Computed values

When substitutional carbon on the nitrogen site (CN) (site 3 of 4) in α-Ge3N4 (1/16 substitution) is calculated with DFT-r2SCAN, the cell spin magnetic moment is 1 μB and the largest on-site spin moment is 0.424 μB. When a neutral gallium monovacancy (VGa) (site 2 of 4) in AlGa4InP6 (space group P3m1, No. 156) (36 atoms per supercell) is calculated with DFT-r2SCAN (remark: doubtful), the cell spin magnetic moment is 1 μB. When substitutional tantalum on the molybdenum site (TaMo) in MoO3-II (space group P2_1/m, No. 11) (1/8 substitution) is calculated with DFT-r2SCAN, the cell spin magnetic moment is 1 μB and the largest on-site spin moment is 0.445 μB. When substitutional nitrogen on the oxygen site (NO) (7-fold site) in TaRbCs2O8 (space group I-42m, No. 121) (1/16 substitution) is calculated with r²SCAN+D3(BJ)-ATM, the cell spin magnetic moment is 1 μB and the largest on-site spin moment is 0.340 μB.